First-principles data

1. TiAlN₂ (I4₁/amd), Rh(Al) center, alloy with an ordered atomic arrangement: r²SCAN Rh Bader charge 0.58 e, atomic magnetic moment of rhodium 1.31 μ_B, defect relaxation volume 5.6 Å³, d_min(Rh-N) 2.18 Å
2. monoclinic Ga₂O₃, Sr(Ga) center, octahedral Ga site, -1 charge state, phonon-carrier scattering neglected, defect concentration 1×10²⁰ cm⁻³, 300 K, RTA: HSE06 (partly with r²SCAN force constants) + T-matrix and Boltzmann transport (remark: the same calculation in r2SCAN missed its lab check on dopants that give free carriers; the defect's scattering is probably a little low) vibrational frequency below which modes carry 50% of the phonon heat flux 2.0 THz, phonon mean free path Λ corresponding to a normalized cumulative thermal conductivity of 50% 59 nm
3. amorphous indium zinc oxide with an atomic In:Zn ratio of 2:1, O atom (bonded to 3 In and 1 Zn at 1.93 to 2.27 Å), quenched, defect-free, sample ID 4: LAK on r²SCAN geometries (remark: such values missed their lab check; a learned potential made the glass) nuclear quadrupole coupling constant C_Q of ¹⁷O -2.50 MHz
4. elementary step *SiH₄ → *SiH₃ + *H on Si-terminated C54-TiSi₂(111) in the presence of 3.7 preadsorbed N(CH₃)₂ per nm², slab cell with a surface area of 1.36 nm²: harmonic transition-state theory on rev-vdW-DF2 (remark: this method missed its lab check on clean surfaces' barriers; the barrier may be far too high, as the top wasn't joined to the reactant; any barrier to entering the layer is left out; no saddle, as the path falls straight to the products) log10 of the probability of reaction per impinging gas molecule at 300 °C, provided the layer does not block it -5.6
5. Si monomer on Pd(100): RPBE (remark: not checked against measurements; the program warned about an electronic state; the slab's magnetism may be an artefact) adsorption energy relative to the free atom (negative = bound) -6.470 eV
6. Mn/wurtzite ZnO(101̄0) (single adatom, bare surface): r²SCAN+rVV10 (remark: this method missed its lab check on metal adatoms; the adatom is metastable, as it's lower once it enters or rearranges the surface) adsorption energy relative to the free atom (negative = bound) -2.391 eV
7. substitutional Hf on the Si site near the interface of orthorhombic Hf₀.₅Zr₀.₅O₂(100) on amorphous SiO₂, d = 1.0 Å from interface 2 into a-SiO₂, local coordination 5 × O: HSE06 (remark: one site in one model; involves a charge at which the stack's own anions bond to each other; this method missed its lab check) (+2/0) charge transition level above the VBM of orthorhombic Hf₀.₅Zr₀.₅O₂ 1.70 eV, (+2/0) CTL below the CBM of orthorhombic Hf₀.₅Zr₀.₅O₂ 3.86 eV, (+2/0) charge transition level above the VBM of amorphous SiO₂ 2.18 eV, conduction band minimum of amorphous SiO₂ minus the (+2/0) charge transition level 5.29 eV
8. alpha-quartz GeO₂ (P3₁21), (F(O)–F(O)) defect complex, charge -1, spin 1/2, about C1 symmetry, nucleus: O with 2 Ge at 1.72 to 1.82 Å, 1.82 Å from the atom with the most spin, the lower in isotropic coupling's size of 2 such: PBEsol on HSE06 geometries (remark: this charge is never the stable one) ¹⁷O A_iso -82.2 MHz, ¹⁷O dipolar hyperfine coupling T (A∥ = a_iso + 2T) -7.80 MHz, oxygen-17 quadrupole coupling constant (QCC) -7.01 MHz, net unpaired spin inside the atomic Voronoi polyhedron 0.058 electrons
9. amorphous InGaZnO4 with 6.9 OH per nm², band of the Zr-O stretch of O bonded to two Zn and Zr (one mode per cell) at the reacting site before the step O-ZrCl3* + H2O → O-ZrCl2(OH)* + HCl (earlier: ZrCl4 binds at O-H and loses Cl as HCl), 1.2 nm² cell: PBEsol (remark: not checked against measurements; one small patch, and a learned potential made the glass; other bonds also changed, which the equation doesn't show) infrared intensity per cell for polarization perpendicular to the surface 91 km/mol
10. surface decomposition of C₂H₆* to C₂H₅* + H* on the Al termination of NiAl(100): RPBE//rev-vdW-DF2 Ea from the adsorbed reactant 1.18 eV, ETS relative to the gas-phase reactant 1.27 eV
11. Si–Ge bond oxidation by peracetic acid in water (Si(OH)₃–Ge(GeH₃)₃ cluster model of SiGe), reactants plus 3 explicit H2O, etchant conc. 1 M, multistep oxidative route: ωB97M-V/C-PCM//B3LYP-D4 (remark: this method missed its lab check) ΔG(separated reactants → reactant complex) at 25 °C 24.9 kJ/mol, activation free energy ΔG‡ from the isolated reactants to TS1 at 25 °C (H transfer with formation of the Si-O bond) 93.0 kJ/mol, G(first intermediate, adduct) − G(separated reactants) at 25 °C 76.4 kJ/mol, second-intermediate free energy referenced to the free reactants (adduct, 25 °C) 50.5 kJ/mol, free-energy level of the third transition state relative to the separated reactants, Ge-O bond making with Si-Ge and O-O scission and H transfer, 25 °C 75.7 kJ/mol, G(product complex) − G(separated reactants) at 25 °C -435.7 kJ/mol
12. AlAs (F-43m) with Be on 1.56% of the Al sites (3.4×10²⁰ cm⁻³), periodic array of neutral dopants, at the undoped r2SCAN lattice, no spin-orbit coupling: r²SCAN (remark: the same calculation in HSE06 missed its lab check) hole Drude effective mass 0.549 mₑ, unscreened plasma energy ħω_p 0.926 eV